Computed values

Within HSE06//r2SCAN+rVV10, initially bare amorphous HfO2, after adsorbing 5.0 HCl per nm² (1.20 nm² cell) (remark: a rebuilt layer, which a real surface needn't reach; one patch of a glass that a learned potential made) is found to have a vacuum level offset between the modified and unmodified surfaces (modified minus unmodified), referenced to the bulk-like region of the slab of 0.31 eV.
Within scalar-relativistic LDA, an isolated neutral Nb–Lu atom pair (lowest electronic state found, head-on collision, by centre-of-mass energy) (remark: not checked against measurements) is found to have a minimum interatomic separation R_min in a collision at 1000 eV of 0.695 angstrom and a minimum interatomic separation R_min in a collision at 3000 eV of 0.515 angstrom.
Within ωB97M-V//r2SCAN+rVV10, the etch step *Ga + *OH + HF(g) → *Ga-F + H2O(g) (HF turning OH into H2O) on GaAs(110), with one OH on each top Ga and one H on each top As (1.35 nm² cell) (remark: not checked against measurements; the surface is metastable, as it has a lower form) is found to have a reactant adsorption energy before reaction (negative means binding) of -0.80 eV, a reaction energy at infinite separation of both reactants and products of -0.38 eV, a ΔE_rxn (separated reactants → adsorbed products, before desorption) of -0.87 eV and a product desorption energy of 0.50 eV.
Pca2₁ ZrO2 ((001) film at 0% biaxial strain, uniform polarization reversal with the polar and spacer layers swapping roles) was studied in DFT (PBEsol) (remark: the same calculation in r2SCAN+rVV10 missed its lab check; real films switch at far lower fields), where its theoretical intrinsic coercivity from the steepest slope of the polarization-reversal path, forward equals 10.8 MV/cm and its homogeneous-switching coercive field from the path's steepest slope, backward equals 11.0 MV/cm.
epsilon-HfH2 [I4/mmm] (r2SCAN structure) was studied in DFT (PBEsol), where its Sharvin conductance per unit area through the (001) plane equals 0.419 ×10¹⁵ S/m², its Sharvin conductance per unit area through the (100) plane equals 0.407 ×10¹⁵ S/m², its Sharvin conductance per unit area through the (110) plane equals 0.392 ×10¹⁵ S/m², its Sharvin conductance per unit area through the (101) plane equals 0.411 ×10¹⁵ S/m² and its Sharvin conductance per unit area through the (111) plane equals 0.405 ×10¹⁵ S/m².
Within RPBE on rescaled rev-vdW-DF2 geometries, Ge in place of one Al atom 5.7 Å below the Al-terminated NiAl(100) surface (remark: the same calculation in rev-vdW-DF2 missed its lab check on pure metals; the clean slab may be magnetic) is found to have a Ge_Al defect formation energy with chemical potentials from solid Ge and solid Al of 1.12 eV.
Within DFT (PBEsol), rutile TiO2 with 2 Al for Ti and 1 O vacancy in 8 formula units (lowest arrangement found, (100) film at 0% biaxial strain, space group Cm, the ideal rutile cell's axes) (remark: the same calculation in r2SCAN+rVV10 missed its lab check; r2SCAN+rVV10 missed a lab check of how strain shifts anatase's soft mode; undoped rutile TiO2 comes out much too soft) is found to have a soft-mode frequency along the a axis of 264 1/cm, a frequency of the soft mode polarized along b of 264 1/cm, a wavenumber of the soft transverse optical phonon polarised along c of 129 1/cm, a fractional soft-mode contribution to ε_ion along a of 0.16, a soft-mode fraction of the ionic dielectric constant along b of 0.17 and a c-axis soft-mode contribution normalized to the c-axis ionic dielectric constant of 0.41.
Within a mean-field microkinetic model on rev-vdW-DF2 (worse than guessing on published processes), the Si-terminated TiSi2(111) surface (C54 structure) dosed in turn with TiCl4, SiHCl3 and H2 during thermal ALD of TiSi2 (doses: 10 Pa for 2 s then 100 Pa for 10 s then 100 Pa for 10 s, with 5 s purges) (remark: this model missed its lab check; saturation is unsure, as dense layers rebuild the surface; no growth of TiSi2; that may be false, as this functional puts deposition too far uphill) is found to have a net Si GPC at 200 °C of 0.016 atoms/nm² and a net Ti GPC at 200 °C of 0.0078 atoms/nm².
rutile-structured TiO2 with Ga-for-Ti and Cl-for-O substitutions (1 and 1, respectively, per 8-f.u. supercell) (lowest arrangement found, stress-free, space group Cm, the ideal rutile cell's axes a ≤ b) was studied in r2SCAN+rVV10 (remark: this method missed its lab check; the cell is polar, so this may be a frozen ferroelectric's response; undoped rutile TiO2 comes out much too soft), where its soft-mode frequency along the a axis equals 53 1/cm, its frequency of the soft mode polarized along b equals 53 1/cm, its wavenumber of the soft transverse optical phonon polarised along c equals 125 1/cm, its fractional soft-mode contribution to ε_ion along a equals 0.37, its soft-mode fraction of the ionic dielectric constant along b equals 0.37 and its c-axis soft-mode contribution normalized to the c-axis ionic dielectric constant equals 0.36.
the gas-phase reaction MoOF4 + HOSiH2OSiH2OH → MoO(OSiH2OSiH2OH)F3 + HF (path: proton relay through the neighboring OH; second reactant: a molecular model of a pair of neighbouring silanols; surface modeled: silica) was studied in r2SCAN-D4//ωB97X-D3(BJ) (remark: not checked against measurements; the direct proton transfer may be lower), where its activation enthalpy ΔH‡ at 298 K for the singlet pathway from isolated reactants equals -19.9 kJ mol⁻¹.
A Mo_Nb center in B-niobium(V) oxide [C2/c] was studied in r2SCAN meta-GGA, where its nearest-neighbor Mo-O distance (charge state 0) equals 1.72 angstrom, its off-center displacement of Mo (charge state 0) equals 0.06 angstrom, its nearest-neighbor Mo-O distance (charge state -1) equals 1.80 angstrom, its off-center displacement of Mo (charge state -1) equals 0.09 angstrom, its nearest-neighbor Mo-O distance (charge state -2) equals 1.93 angstrom and its off-center displacement of Mo (charge state -2) equals 0.14 angstrom.
Within r2SCAN + a Boltzmann size-effect model, tetragonal diplatinum silicide (averaged over orientations, single crystal with fully diffuse surfaces) (remark: not checked against measurements; its bulk resistivity comes from a calculation that missed its lab check) is found to have a ρ_film (5 nm, 295 K) of 16.6 micro-ohm cm, a ρ_film (10 nm, 295 K) of 11.0 micro-ohm cm, a ρ_film (20 nm, 295 K) of 7.84 micro-ohm cm and a ρ_film (50 nm, 295 K) of 5.69 micro-ohm cm.
Within r2SCAN+rVV10//rev-vdW-DF2, the reaction Pt(MeCp)(CH3)* → Pt(MeCp)* + CH3* on Pt(111) (remark: this method puts whole depositions too far uphill) is found to have a reaction energy at infinite separation of the adsorbed species of 0.07 eV.
An O atom (bonded to 2 In and 1 Ga; 1.62 Å from the defect) at interstitial H (charge -1; as a hydroxyl; nearest metals Ga at 2.5 Å, Ga at 2.6 Å, Ga at 2.6 Å, In at 2.9 Å and In at 2.9 Å) in In-Ga-Zn oxide (amorphous, 2:3:1 metal atomic ratio) was studied in r2SCAN meta-GGA (remark: such values missed their lab check; a learned potential made the glass; it may ionize in a larger cell; metals trap two of the electrons, and in HSE06 such forms are almost never as stable as charge +1), where its ¹⁷O C_Q equals 3.71 MHz and its η (EFG) equals 0.34.
A hydroxyl's O at an O vacancy holding two H (charge +2) in amorphous In-Ga-Zn oxide (In:Ga:Zn = 5:1:3) was studied in r2SCAN ΔSCF (remark: a learned potential made the glass; without the cell's charged background, about 0.2 eV higher per unit of positive charge; some sites include a lasting rearrangement of the glass), where its O 1s ⟨ΔEb⟩ over 4 sites (zero at the mean O binding energy of the film without defects) equals 1.42 eV, its minimum ΔEB(O 1s) over 4 sites, referenced to the mean for O in the defect-free film equals 0.97 eV and its XPS binding-energy shift of O 1s from the oxygen average in the defect-free film (highest value among 4 sites) equals 1.66 eV.
Within ωB97M-V/SMD//B3LYP-D4, the aqueous oxidation of the Si-C bond of Si(OH)3-CH2SiH3 (a cluster model of SiC or SiCO) by peracetic acid (3 further explicit waters, etchant at 1 mol/L, multistep oxidation) (remark: this method missed its lab check; the change with temperature is unreliable; probably too high, as this functional overestimates saddles with a long O-O bond) is found to have an effective activation Gibbs energy at 80 °C (maximum rise above the lowest preceding minimum, reactants included) of 167.1 kJ mol⁻¹ and a log10 of the reaction rate per bond in 1/s from the Eyring equation at 80 °C with 1 M etchant of -11.8.